First-principles data

| compound | symmetry | system | theory | remark | result |
|---|---|---|---|---|---|
| ordered Sn0.25Si0.125Ge0.625 | P3m1, #156 | - | r²SCAN | - | calculated band gap 0.00 eV |
| Ba1 O6 Sr1 Ti1 Zr1 | F-43m, #216 | - | SevenNet-0 (machine-learned potential) | - | ω_max(Γ) of the simulation cell 785.7 cm-1 |
| (100)-oriented rutile GeO2 surface | - | 11.2 Å thick film | GGA-PBE | - | mean nearest-neighbor separation 1.875 Å; slab thickness d between the centres of the outermost atoms 10.92 Å; min. internuclear distance 1.836 Å |
| Ca12BiP2Sb3O3 | Fmm2 | - | GGA-PBEsol | - | cell volume per atom 23.8 Å³/atom |
| Ga1 O8 P2 Sc1 | P-4, #81 | - | GGA-PBEsol | - | density 2.450 g cm⁻³; mean nearest-neighbor separation 1.599 Å; unit cell dimension a 5.171 Å; c-axis lattice parameter 7.720 Å; mean interatomic distance between scandium and its 4 nearest neighbouring atoms 1.954 Å; mean interatomic distance between gallium and its 4 nearest neighbouring atoms 1.828 Å |
| Ti3NbAl2C2 | P3m1 | (11-20) surface, 7.7 Å film | GGA-PBE | - | density of states N(E) averaged over approximately E_F ± 0.2 eV 0.709 states/eV per atom |
| (11-20)-oriented As1 Ga2 N1 surface | P3m1, #156 | 3.6 Å thick film | r²SCAN | doubtful: it includes the strain energy of another functional's geometry | surface energy σ 0.12 J/m2 |
| (010)-oriented Hf1 Mo1 P2 surface | Imm2, #44 | 8.6 Å thick film | GGA-PBEsol | - | work function 4.57 eV |
| Al2AsSb | P1 | S substituting for As (site 3 of 3), 1 in 6 | GGA-PBE | doubtful | total spin moment m_s of the cell 0.264 μB; maximum spin magnetic moment on a single atom 0.020 μB |
| (100)-oriented Fe1 Ni1 surface | P4/nmm, #129 | 3.7 Å thick film | GGA-PBE | - | work function 4.26 eV |
| Ca2CdGe | Fmmm | Hf substituting for Ca (14-fold site), 12.5% Hf | GGA-PBE | - | unit cell dimension a 8.114 Å; unit-cell edge length b 9.766 Å; c-axis lattice parameter 10.03 Å; ⟨d⟩ from the doped site to its 14 NNs 3.333 Å; ΔV_atom/V_atom -3.699 % |
| ordered In0.5Ga0.5As | P3m1, #156 | neutral Va_As center (next to 4 In), simulation box of 32 atoms | GGA-PBEsol | - | calculated energy separation between the highest filled and lowest empty states 0.000 eV |